{"compound": "vanadium dioxide fluoride (VO2F)", "space_group": "P2_12_12_1", "method": "r2SCAN+rVV10", "rigidity modulus [GPa]": 29, "elastic modulus (E) [GPa]": 71}
{"compound": "Co2 O11 Te2 W4", "space_group": "I4/mmm", "method": "r2SCAN meta-GGA", "rigidity modulus [GPa]": 69, "elastic modulus (E) [GPa]": 175}
{"compound": "B2 PtAl", "space_group": "Pm-3m", "method": "r2SCAN meta-GGA", "rigidity modulus [GPa]": 38, "elastic modulus (E) [GPa]": 107}
{"compound": "Hf4Sn2N3", "space_group": "C2/m", "method": "r2SCAN meta-GGA", "rigidity modulus [GPa]": 83, "elastic modulus (E) [GPa]": 207}
{"compound": "hafnium tantalum boride HfTaB4", "space_group": "Immm", "method": "r2SCAN meta-GGA", "rigidity modulus [GPa]": 233, "elastic modulus (E) [GPa]": 549}
{"compound": "Ca3 S4 Si1 Y2", "space_group": "C2/m", "method": "r2SCAN meta-GGA", "rigidity modulus [GPa]": 45, "elastic modulus (E) [GPa]": 110}
{"compound": "TiMoGe4", "space_group": "P6222", "method": "r2SCAN meta-GGA", "rigidity modulus [GPa]": 112, "elastic modulus (E) [GPa]": 269}
{"compound": "YPt3Be2", "space_group": "P6/mmm", "method": "DFT (PBEsol)", "rigidity modulus [GPa]": 105, "elastic modulus (E) [GPa]": 264}
{"compound": "Ti-Ru-Al-Bi compound Ti3Ru3AlBi", "space_group": "I-4m2", "method": "r2SCAN meta-GGA", "rigidity modulus [GPa]": 29, "elastic modulus (E) [GPa]": 76}
{"compound": "Ta-Co-Au compound Ta2CoAu", "space_group": "P4/nmm", "method": "r2SCAN meta-GGA", "rigidity modulus [GPa]": 57, "elastic modulus (E) [GPa]": 157}
{"compound": "hafnium bismuth hydride Hf5Bi2H4", "space_group": "I4/mmm", "method": "r2SCAN meta-GGA", "rigidity modulus [GPa]": 22, "elastic modulus (E) [GPa]": 55}
{"compound": "lanthanum molybdenum oxide La2MoO6", "space_group": "C2/c", "method": "r2SCAN+U", "rigidity modulus [GPa]": 48, "elastic modulus (E) [GPa]": 123}